transition-state theory on PBEsol gives an isolated tantalum adatom on the (111) surface of platinum subjected to 3% tensile biaxial strain (remark: not checked against measurements) a rate per path of hopping in the easiest direction (25 °C) of 150000 s⁻¹, a rate per path of hopping in the easiest direction (100 °C) of 4.6e+06 s⁻¹, a rate per path of hopping in the easiest direction (250 °C) of 2.2e+08 s⁻¹ and a rate per path of hopping in the easiest direction (400 °C) of 1.9e+09 s⁻¹.

transition-state theory on RPBE with r²SCAN+rVV10's prefactor predicts that a single N adatom on Ag(100) (remark: the same calculation in r2SCAN+rVV10 missed its lab check on barriers) has a rate per path of hopping in the easiest direction (25 °C) of 0.50 s⁻¹, a rate per path of hopping in the easiest direction (100 °C) of 210 s⁻¹, a rate per path of hopping in the easiest direction (250 °C) of 200000 s⁻¹ and a rate per path of hopping in the easiest direction (400 °C) of 9.1e+06 s⁻¹.

transition-state theory on r²SCAN+rVV10 predicts that a single Ge adatom on bare AlN(10-10) (remark: this method missed its lab check on barriers; assumes that the spin changes freely along the path; only a scale, as the barrier is under 3 kT) has a rate per path of hopping in the easiest direction (400 °C) of 1.8e+11 s⁻¹.

transition-state theory on rev-vdW-DF2 with r²SCAN+rVV10's prefactor predicts that a Pd adatom on bare ZrN(100) (remark: the same calculation in r2SCAN+rVV10 missed its lab check on barriers; the program warned about an electronic state; only a scale, as the barrier is under 3 kT) has a rate per path of hopping in the easiest direction (400 °C) of 7.3e+10 s⁻¹.

transition-state theory on RPBE with r²SCAN+rVV10's prefactor predicts that F/Ir(100) (single adatom) (remark: the same calculation in r2SCAN+rVV10 missed its lab check on barriers; only a scale, as the barrier is under 3 kT) has a rate per path of hopping in the easiest direction (250 °C) of 4.6e+11 s⁻¹ and a rate per path of hopping in the easiest direction (400 °C) of 9e+11 s⁻¹.

transition-state theory on rev-vdW-DF2 with r²SCAN+rVV10's prefactor gives an Ag adatom on bare InAs(110) (remark: the same calculation in r2SCAN+rVV10 missed its lab check on barriers; only a scale, as the barrier is under 3 kT) a rate per path of hopping in the easiest direction (400 °C) of 1.2e+11 s⁻¹.

transition-state theory on RPBE gives an isolated cobalt adatom on the (111) surface of aluminum subjected to 3% tensile biaxial strain (remark: not checked against measurements; the adatom is metastable, as it's lower once it enters or rearranges the surface; it's partly embedded in the top layer; the prefactor is assumed, and may be tenfold off) a rate per path of hopping in the easiest direction (25 °C) of 23000 s⁻¹, a rate per path of hopping in the easiest direction (100 °C) of 1.4e+06 s⁻¹, a rate per path of hopping in the easiest direction (250 °C) of 1.7e+08 s⁻¹ and a rate per path of hopping in the easiest direction (400 °C) of 2.6e+09 s⁻¹.

transition-state theory on PBEsol gives F/Pd(100) (single adatom) (remark: the same calculation in r2SCAN+rVV10 missed its lab check on barriers; only a scale, as the barrier is under 3 kT) a rate per path of hopping in the easiest direction (250 °C) of 3.7e+11 s⁻¹ and a rate per path of hopping in the easiest direction (400 °C) of 6.7e+11 s⁻¹.

transition-state theory on PBEsol gives a single Au adatom on V(110) (remark: the same calculation in r2SCAN+rVV10 missed its lab check on barriers) a rate per path of hopping in the easiest direction (25 °C) of 9e+06 s⁻¹, a rate per path of hopping in the easiest direction (100 °C) of 9.3e+07 s⁻¹, a rate per path of hopping in the easiest direction (250 °C) of 1.3e+09 s⁻¹ and a rate per path of hopping in the easiest direction (400 °C) of 5.9e+09 s⁻¹.

transition-state theory on rev-vdW-DF2 predicts that a single Cr adatom on graphene (remark: the same calculation in r2SCAN+rVV10 missed its lab check on barriers; the prefactor is assumed, and may be tenfold off; only a scale, as the barrier is under 3 kT) has a rate per path of hopping in the easiest direction (25 °C) of 4.9e+12 s⁻¹, a rate per path of hopping in the easiest direction (100 °C) of 6.5e+12 s⁻¹, a rate per path of hopping in the easiest direction (250 °C) of 9.5e+12 s⁻¹ and a rate per path of hopping in the easiest direction (400 °C) of 1.3e+13 s⁻¹.

transition-state theory on RPBE with r²SCAN+rVV10's prefactor gives a single Ag adatom on Au(111) with both in-plane lattice constants reduced by 1.5% (remark: not checked against measurements; only a scale, as the barrier is under 3 kT) a rate per path of hopping in the easiest direction (25 °C) of 1.2e+11 s⁻¹, a rate per path of hopping in the easiest direction (100 °C) of 2e+11 s⁻¹, a rate per path of hopping in the easiest direction (250 °C) of 3.6e+11 s⁻¹ and a rate per path of hopping in the easiest direction (400 °C) of 4.9e+11 s⁻¹.

transition-state theory on PBEsol with r²SCAN+rVV10's prefactor gives an adsorbed Pd monomer on Si(100)-(2×1) with one H at each end of every surface dimer (remark: the same calculation in r2SCAN+rVV10 missed its lab check on barriers; the adatom is metastable, as it's lower once it enters or rearranges the surface) a rate per path of hopping in the easiest direction (25 °C) of 2600 s⁻¹, a rate per path of hopping in the easiest direction (100 °C) of 180000 s⁻¹, a rate per path of hopping in the easiest direction (250 °C) of 2.2e+07 s⁻¹ and a rate per path of hopping in the easiest direction (400 °C) of 3.2e+08 s⁻¹.

transition-state theory on r²SCAN+rVV10 predicts that a single Co adatom on one layer of pseudomorphic Re on Ru(0001) (remark: not checked against measurements; the added element's arrangement is assumed) has a rate per path of hopping in the easiest direction (25 °C) of 8.5e+08 s⁻¹, a rate per path of hopping in the easiest direction (100 °C) of 4.3e+09 s⁻¹, a rate per path of hopping in the easiest direction (250 °C) of 2.8e+10 s⁻¹ and a rate per path of hopping in the easiest direction (400 °C) of 7.7e+10 s⁻¹.

transition-state theory on RPBE with r²SCAN+rVV10's prefactor predicts that an isolated aluminum adatom on the (110) surface of copper subjected to 3% tensile biaxial strain (remark: not checked against measurements; the adatom is metastable, as it's lower once it enters or rearranges the surface) has a rate per path of hopping in the easiest direction (25 °C) of 5.6e+09 s⁻¹, a rate per path of hopping in the easiest direction (100 °C) of 2e+10 s⁻¹ and a rate per path of hopping in the easiest direction (250 °C) of 8.6e+10 s⁻¹.

transition-state theory on r²SCAN+rVV10 predicts that a single Zn adatom on NH-covered TiN(111) (θ_NH = 1 ML, occupying the next N layer's sites) (remark: this method missed its lab check on barriers; an idealized termination; only a scale, as the barrier is under 3 kT) has a rate per path of hopping in the easiest direction (25 °C) of 3.8e+11 s⁻¹, a rate per path of hopping in the easiest direction (100 °C) of 4.3e+11 s⁻¹, a rate per path of hopping in the easiest direction (250 °C) of 4.8e+11 s⁻¹ and a rate per path of hopping in the easiest direction (400 °C) of 5.2e+11 s⁻¹.

transition-state theory on PBEsol with r²SCAN+rVV10's prefactor gives a single Zn adatom on W(100) (remark: the same calculation in r2SCAN+rVV10 missed its lab check on barriers) a rate per path of hopping in the easiest direction (25 °C) of 0.10 s⁻¹, a rate per path of hopping in the easiest direction (100 °C) of 58 s⁻¹, a rate per path of hopping in the easiest direction (250 °C) of 78000 s⁻¹ and a rate per path of hopping in the easiest direction (400 °C) of 4.3e+06 s⁻¹.

transition-state theory on PBEsol with r²SCAN+rVV10's prefactor predicts that a single Al adatom on monolayer WSe2 (remark: the same calculation in r2SCAN+rVV10 missed its lab check on barriers; the program warned about an electronic state) has a rate per path of hopping in the easiest direction (25 °C) of 4.2e+08 s⁻¹, a rate per path of hopping in the easiest direction (100 °C) of 2.6e+09 s⁻¹, a rate per path of hopping in the easiest direction (250 °C) of 2.1e+10 s⁻¹ and a rate per path of hopping in the easiest direction (400 °C) of 6.8e+10 s⁻¹.

transition-state theory on RPBE with rev-vdW-DF2's prefactor predicts that a single bismuth atom on the clean, distorted (100) face of cubic TaN (remark: the same calculation in r2SCAN+rVV10 missed its lab check on barriers; a soft, vacancy-free slab, unlike the real crystal) has a rate per path of hopping in the easiest direction (25 °C) of 1.2e+07 s⁻¹, a rate per path of hopping in the easiest direction (100 °C) of 1.1e+08 s⁻¹, a rate per path of hopping in the easiest direction (250 °C) of 1.5e+09 s⁻¹ and a rate per path of hopping in the easiest direction (400 °C) of 6.2e+09 s⁻¹.

transition-state theory on RPBE with r²SCAN+rVV10's prefactor gives a single Ta adatom on Os(0001) (remark: the same calculation in r2SCAN+rVV10 missed its lab check on barriers) a rate per path of hopping in the easiest direction (25 °C) of 760 s⁻¹, a rate per path of hopping in the easiest direction (100 °C) of 61000 s⁻¹, a rate per path of hopping in the easiest direction (250 °C) of 9.1e+06 s⁻¹ and a rate per path of hopping in the easiest direction (400 °C) of 1.5e+08 s⁻¹.

transition-state theory on r²SCAN+rVV10 predicts that a single F adatom on monolayer 1T-PtSe2 (remark: this method missed its lab check on barriers; may depend on the cell and k-mesh) has a rate per path of hopping in the easiest direction (25 °C) of 2.8e+06 s⁻¹, a rate per path of hopping in the easiest direction (100 °C) of 5.2e+07 s⁻¹, a rate per path of hopping in the easiest direction (250 °C) of 1.5e+09 s⁻¹ and a rate per path of hopping in the easiest direction (400 °C) of 9.5e+09 s⁻¹.

transition-state theory on r²SCAN+rVV10 predicts that one Pd adatom on adsorbate-free wurtzite ZnO(10-10) (remark: this method missed its lab check on barriers) has a rate per path of hopping in the easiest direction (25 °C) of 8.9e+06 s⁻¹, a rate per path of hopping in the easiest direction (100 °C) of 1e+08 s⁻¹, a rate per path of hopping in the easiest direction (250 °C) of 1.6e+09 s⁻¹ and a rate per path of hopping in the easiest direction (400 °C) of 7.6e+09 s⁻¹.

transition-state theory on rev-vdW-DF2 with r²SCAN+rVV10's prefactor gives a single Au adatom on bare TaC(100) (remark: the same calculation in r2SCAN+rVV10 missed its lab check on barriers; only a scale, as the barrier is under 3 kT) a rate per path of hopping in the easiest direction (25 °C) of 8.1e+10 s⁻¹, a rate per path of hopping in the easiest direction (100 °C) of 1.4e+11 s⁻¹, a rate per path of hopping in the easiest direction (250 °C) of 2.6e+11 s⁻¹ and a rate per path of hopping in the easiest direction (400 °C) of 3.7e+11 s⁻¹.

transition-state theory on RPBE with r²SCAN+rVV10's prefactor predicts that a single Pt adatom on Mo(110) with both in-plane lattice constants reduced by 1.5% (remark: not checked against measurements) has a rate per path of hopping in the easiest direction (25 °C) of 2900 s⁻¹, a rate per path of hopping in the easiest direction (100 °C) of 150000 s⁻¹, a rate per path of hopping in the easiest direction (250 °C) of 1.4e+07 s⁻¹ and a rate per path of hopping in the easiest direction (400 °C) of 1.7e+08 s⁻¹.

transition-state theory on RPBE with r²SCAN+rVV10's prefactor predicts that a single Zr adatom on bare CoSi2(111), ending in a Si-Co-Si trilayer (remark: the same calculation in r2SCAN+rVV10 missed its lab check on barriers) has a rate per path of hopping in the easiest direction (25 °C) of 2.4e-14 s⁻¹, a rate per path of hopping in the easiest direction (100 °C) of 4.7e-09 s⁻¹, a rate per path of hopping in the easiest direction (250 °C) of 0.0050 s⁻¹ and a rate per path of hopping in the easiest direction (400 °C) of 11 s⁻¹.

transition-state theory on HSE06//r²SCAN+rVV10 with r²SCAN+rVV10's prefactor predicts that an individual chromium adatom on the surface of monolayer 1T-SnS2 (remark: the same calculation in r2SCAN+rVV10 missed its lab check on barriers) has a rate per path of hopping in the easiest direction (25 °C) of 5.2e-07 s⁻¹, a rate per path of hopping in the easiest direction (100 °C) of 0.0041 s⁻¹, a rate per path of hopping in the easiest direction (250 °C) of 110 s⁻¹ and a rate per path of hopping in the easiest direction (400 °C) of 33000 s⁻¹.

transition-state theory on PBEsol with r²SCAN+rVV10's prefactor predicts that a single F adatom on Zn(0001) (remark: the same calculation in r2SCAN+rVV10 missed its lab check on barriers; only a scale, as the barrier is under 3 kT) has a rate per path of hopping in the easiest direction (25 °C) of 4.9e+11 s⁻¹, a rate per path of hopping in the easiest direction (100 °C) of 7.3e+11 s⁻¹, a rate per path of hopping in the easiest direction (250 °C) of 1.2e+12 s⁻¹ and a rate per path of hopping in the easiest direction (400 °C) of 1.5e+12 s⁻¹.

transition-state theory on RPBE with r²SCAN+rVV10's prefactor predicts that a single Co adatom on the Ta(110) surface alloy with 25 at.% Pt in the outermost layer (remark: not checked against measurements; the added element's arrangement is assumed) has a rate per path of hopping in the easiest direction (25 °C) of 8.4 s⁻¹, a rate per path of hopping in the easiest direction (100 °C) of 2000 s⁻¹, a rate per path of hopping in the easiest direction (250 °C) of 1e+06 s⁻¹ and a rate per path of hopping in the easiest direction (400 °C) of 3.2e+07 s⁻¹.

transition-state theory on PBEsol with r²SCAN+rVV10's prefactor gives a single Ge adatom on Rh(100) (remark: the same calculation in r2SCAN+rVV10 missed its lab check on barriers) a rate per path of hopping in the easiest direction (25 °C) of 5.8e-05 s⁻¹, a rate per path of hopping in the easiest direction (100 °C) of 0.14 s⁻¹, a rate per path of hopping in the easiest direction (250 °C) of 1100 s⁻¹ and a rate per path of hopping in the easiest direction (400 °C) of 150000 s⁻¹.

transition-state theory on PBEsol with r²SCAN+rVV10's prefactor gives a single V adatom on bare GaN(10-10) (remark: the same calculation in r2SCAN+rVV10 missed its lab check on barriers; the adatom is metastable, as it's lower once it enters or rearranges the surface; assumes that the spin changes freely along the path; functionals disagree on its spin) a rate per path of hopping in the easiest direction (25 °C) of 0.011 s⁻¹, a rate per path of hopping in the easiest direction (100 °C) of 11 s⁻¹, a rate per path of hopping in the easiest direction (250 °C) of 28000 s⁻¹ and a rate per path of hopping in the easiest direction (400 °C) of 2.2e+06 s⁻¹.

transition-state theory on r²SCAN+rVV10 with PBEsol's prefactor gives a single Ti adatom on Hf(0001) (remark: this method missed its lab check on barriers; the slab's magnetism may be an artefact) a rate per path of hopping in the easiest direction (25 °C) of 1.4e+10 s⁻¹ and a rate per path of hopping in the easiest direction (100 °C) of 3.8e+10 s⁻¹.